First-principles data

Compound; Symmetry; Case; Theory; Remark; Result
C₂H₆ on Al/Ir-terminated IrAl(110); -; -; rev-vdW-DF2; this method missed its lab check on binding energies; "adsorption free energy in the harmonic approximation at 200 °C and 10 Pa 0.72 eV; adsorption free energy in the harmonic approximation at 300 °C and 10 Pa 0.90 eV; adsorption free energy in the harmonic approximation at 400 °C and 10 Pa 1.09 eV"
CH₃CH₂OH* → CH₂CH₂OH* + H* on Mo(110) precovered with 10.7 F/nm²; -; periodic surface cell of 1.12 square nanometres; optB88-vdW//rev-vdW-DF2; "not checked against measurements; the layer has a lower arrangement that the search missed"; reaction energy with each species adsorbed separately 0.05 eV
amorphous InGaZnO₄ with a low mass density of 4.75 g cm⁻³; -; O atom (bonded to 3 In at 2.07 to 2.08 Å), defect-free, melt-quenched sample 5; HSE06 on r2SCAN geometries; "such values missed their lab check; a learned potential made the glass"; ¹⁷O quadrupolar coupling constant C_Q 3.84 MHz
monoclinic HfO2; P21/c; interstitial N, charge +3, C1 symmetry, local vibrational mode: the 2nd highest of 3, mainly a stretch of O-N; DFT-r2SCAN; -; "KE(defect N)/KE(mode) 0.63; fraction of the mode's kinetic energy on one O atom 1.28 Å from the defect N atom 0.33; fraction of the mode's kinetic energy on one O atom 1.26 Å from the defect N atom 0.03"
Al₀.₇₅Sc₀.₂₅N:Gd (8.33 cat%), layered hexagonal structure with the layers fixed flat; -; fully relaxed Al₃₂Sc₁₂Gd₄N₄₈ supercell, one special quasi-random structure; DFT-r2SCAN; not checked against measurements; energy relative to the wurtzite-type (B4) structure 149.8 meV per formula unit
amorphous Al₂O₃ surface bearing 7.2 OH groups per nm²; -; "bis(ethylcyclopentadienyl)ruthenium adsorbed on a full inhibitor layer of acetic acid (bound by AcOH + OH* → C2H3O2* + H2O; 5.4 per nm²), less one molecule per cell,, 1.11 nm² periodic slab model"; ωB97M-V//r2SCAN+rVV10; "not checked against measurements; includes a rearrangement of the surface; one patch of a glass that a learned potential made; the reference layer relaxed to a lower form; the slab has a lower form"; E_ads of the molecule (negative = bound) -0.97 eV
HfF₄ on clean monoclinic WO₃(001); -; molecular adsorption, coverage 0.92 nm⁻²; r2SCAN+rVV10 in VASP; "not checked against measurements; partly dissociated, with a bond stretched by over 18%"; electronic adsorption energy ΔE_ads, exothermic negative -2.10 eV
stack of α-In2Se3-type Ga2Se3 (fourfold side down), α-In2Se3-type Ga2Se3 (fourfold side up) and α-In2Se3-type Ga2Se3 (fourfold side down) (bottom to top) in AbBcA BaCcB CaAbC stacking; -; atomic planes listed from the bottom, A/B/C for anions and a/b/c for cations; rev-vdW-DF2 with spin-orbit coupling; not checked against measurements; "VBM energy at 0.33 of the Γ→M path referenced to the vacuum level above -6.117 eV; layer-projected weight of the valence band maximum (VBM) on layer 1 from the bottom 74 %; layer-projected weight of the valence band maximum (VBM) on layer 2 from the bottom 26 %; layer-projected weight of the valence band maximum (VBM) on layer 3 from the bottom 0.00 %; vacuum-aligned CBM at the Gamma point (top-side vacuum reference) -5.531 eV; share of the CBM partial charge density in layer 1 from the bottom 21 %"
a-InGaZnO (In:Ga:Zn = 1:3:2); -; "In atom (bonded to 5 O; to 6 O without the defect; 2.46 Å from the defect) at an O vacancy (charge 0; the missing O was bonded to 3 In and 1 Ga; nearest metals Ga at 1.7 Å, In at 2.2 Å, In at 2.5 Å, In at 2.6 Å and Zn at 3.1 Å)"; HSE06 on r2SCAN geometries; "such values missed their lab check, which had only other elements; a learned potential made the glass"; ¹¹⁵In quadrupolar coupling constant C_Q 196 MHz
single O₂ molecule in an interstitial position in amorphous 1:1 In-Ga oxide; -; site next to a void, relaxing at q = 0 to triplet O₂ with no O–metal bonds, Fermi level at the CBM, referenced to gas-phase O₂; DFT-HSE06; "a learned potential made the glass; not checked against measurements, and a related check on crystals missed; without dispersion; one site in one model"; "formation energy at charge 0 1.79 eV; formation energy at charge -1 0.89 eV; formation energy at charge -2 0.22 eV"
clean IrO₂(110) surface; -; etch step CF4(g) → CF3 (on 1 Ir and 1 O) + F (on 1 Ir) (CF4 breaking its C-F bond), in-plane supercell area: 1.20 nm2; r2SCAN+rVV10; not checked against measurements; "pre-reaction adsorption energy, negative for a bound state -0.62 eV; energy of the product relative to the separated reactants -2.41 eV"
polar orthorhombic HfO₂ (space group 29) with cation-site Al at 18.8% and compensating O vacancies on 4.69% of the O sublattice; -; zero stress, single Hf₂₆Al₆O₆₁ SQS, single domain, axis 1 ∥ long axis, axis 3 ∥ P (fluorite reference); DFT-PBEsol; "not checked against measurements; the polar phase is strongly distorted"; "stiffness coefficient C11 256 GPa; stiffness coefficient C22 353 GPa; stiffness coefficient C33 327 GPa; stiffness coefficient C23 119 GPa; stiffness coefficient C13 64 GPa; stiffness coefficient C12 106 GPa"
gas-phase reaction TaHCl4 → TaCl4 + H; -; -; a collision-limit estimate on r2SCAN-D4//PBE0-D3(BJ); not checked against measurements; "log10 k∞ (s⁻¹), upper bound, 200 °C -10.5; log10 k∞ (s⁻¹), upper bound, 300 °C -5.8; log10 k∞ (s⁻¹), upper bound, 400 °C -2.5"
diamond cubic Si; Fd3̄m, #227; Liᵢ, charge +1, atom: Si with 4 Si at 2.34 to 2.40 Å and 1 Li at 2.44 Å, 2.4 Å from the defect; r2SCAN ΔSCF; "such values missed their lab check; one k-point can split like atoms by about 0.3 eV; the frozen core may make Si's shifts 10 to 20% too large"; "Si 2p XPS chemical shift relative to the defect-free host 0.50 eV; Si 2p BE shift due to initial-state effects, relative to the perfect lattice 0.53 eV; final-state term of the Si 2p CLS (referenced to the defect-free bulk) -0.03 eV"
a free-standing (0001) film of 3 cation layers cut from wurtzite (P63mc) AlN; -; 2×2 cell, with 3 × (F⁻ added on the positive face and H⁺ added on the negative face) per 33 Å² cell; LDA on r2SCAN+rVV10 geometries; "not checked against measurements; rough, as the bare film leaves this phase"; E_ads per charge pair put on the faces of the bare film by taking up HF (negative if favourable) -2.748 eV
isolated neutral K–Ir atom pair; -; lowest-energy state found, zero impact parameter, as a function of c.m. collision energy; scalar-relativistic Hartree-Fock; not checked against measurements; "minimum interatomic separation R_min in a collision at 300 eV 0.850 Å; minimum interatomic separation R_min in a collision at 1000 eV 0.618 Å; minimum interatomic separation R_min in a collision at 3000 eV 0.4366 Å"